Calculated properties

DFT-r2SCAN run on Si2CSn (Cm) finished: cell volume per atom = 17.8 Å^3/atom
DFT-PBEsol run on HfVO4 (P2_1, monoclinic), (001) slab, d_slab = 14.9 Å finished: E_surf = 2.46 J/m2
PET-OMat-S (machine-learned potential) run on TiB (Pnma, orthorhombic), (001) slab, d_slab = 4.5 Å finished: E_surf = 2.77 J/m2
DFT-PBE run on Mg2GaAl3O8 (C2/m), neutral Al vacancy (4-fold site), 28-atom cell finished: total spin moment ms of the cell = 3.001 Bohr magnetons, highest spin moment of any atom = 0.688 Bohr magnetons
DFT (LDA) run on RbGaF4, (100) film, about 7 Å thick (on the ordered crystal's own axes) (remark: doubtful) finished: average nearest-neighbor distance = 1.946 Å, height difference Δz between the highest and lowest atoms = 6.377 Å
DFT-PBE run on BaZrO3 (P4/mmm, tetragonal), Va_O⁰ center (site 1 of 2), biaxial ε∥ = +1.5% on (001), 30 atoms/cell finished: average displacement of first-nearest-neighbor atoms away from the defect site = 0.042 Å, max. displacement of host atoms = 0.047 Å
DFT-r2SCAN run on SnGeSi10 (Cm, monoclinic), Va_Si⁰ center (site 2 of 6), 36-atom simulation cell finished: average displacement of first-nearest-neighbor atoms away from the defect site = -0.210 Å, max. displacement of host atoms = 0.677 Å
DFT-PBEsol run on FeNiSi (Cmcm) (remark: not the ground state) finished: average distance from Ni to its 14 nearest neighbors = 2.576 Å
DFT-PBE run on Ba2PbZn3O6 (C2, monoclinic) finished: calculated density = 6.281 g/cc, average nearest-neighbor distance = 2.118 Å, lattice parameter a = 10.22 Å, cell parameter along the b axis = 5.899 Å, lattice parameter c = 6.787 Å, conventional unit-cell parameter β = 90.75 degrees
PBE+D3(BJ) run on delafossite CuInO2 (R-3m), (10-10) surface, 4.8 Å film finished: theoretical bandgap energy = 0.00 eV
DFT-PBE run on TiNiGe2 (Pmn2_1, orthorhombic) (remark: doubtful: it includes the strain energy of another functional's geometry) finished: formation energy per atom = -0.27 eV per atom
DFT-PBEsol run on CuAu-ordered GaAlN2, Va_Ga⁰ center, 32-atom cell, chemical potentials of the pure elements (remark: doubtful: it includes the strain energy of another functional's geometry) finished: defect formation enthalpy ΔHf = 7.62 eV